First-principles data

r²SCAN run on rhombohedral ordered CdTe₀.₂₅S₀.₇₅ (R3m) finished: magnetic moment per atom = 0.00 μ_B/atom
r²SCANh run on triclinic Ag₈Al₇O₁₂(AsO₄) (P1) finished: magnetic moment per atom = 0.00 μ_B/atom
r²SCAN run on CeIn2Bi (P4/mmm) (remark: the magnetic order is undecided) finished: magnetic moment per atom = 0.00 μ_B/atom
r²SCAN run on double perovskite La₂ZnPtO₆ finished: magnetic moment per atom = 0.00 μ_B/atom